First-principles data

amorphous InGaZnO4, O atom (neighbours Ga at 1.85 Å (which has 4 O), In at 2.06 Å (5 O), In at 2.13 Å (6 O)), defect-free, quenched sample 5, 1 eV broadening, energy scale calibrated to ZnO's measured peak by r²SCAN with half a core hole (remark: not checked against measurements; a learned potential made the glass) => O K-edge absorption cross section at the 1st of 2 peaks 1.01 Mb, σ_abs at O K-edge peak 2 of 2 0.92 Mb